According to r2SCAN, a neutral Sn vacancy (site 5 of 5) in Sn5Si2Ge7 [R3m] (42-atom cell) (remark: doubtful: a label or description may not fit the structure that was computed) has a near-Fermi-level density of states (DOS, window half-width ≈ 0.4 eV) of 0.187 states/eV per atom.
According to PBEsol, a Re substitutional on Ti in L12 TiCo3 (1 in 8) has a near-Fermi-level density of states (DOS, window half-width ≈ 0.4 eV) of 1.280 states/eV per atom, a net spin magnetisation per cell of 0.000 Bohr magnetons and a maximum spin magnetic moment on a single atom of 0.000 Bohr magnetons.
At the vdW-DF level, a (0 1 0) slab of AuAgBiSe3 [P21/m] (8.2 Å film) shows a CBM depth below vacuum of 4.17 eV.
At the GAM level, a (0 1 0) slab of Li3Tl2Br5 [C2/m] (6.3 Å film) (remark: doubtful: it includes the strain energy of another functional's geometry) shows a surface energy γ of 0.19 J/m^2.